crystal & space group & system & method & vacuum work function [eV] \\
\hline
Zr6N5O & C2/m & (010) surface, 14.5 Å film & BLYP & 2.6 \\
tetragonal Pt$_{5}$V$_{4}$Nb(101) surface & P4/mmm, #123 & 10.7 Å film & PBEsol & 4.6 \\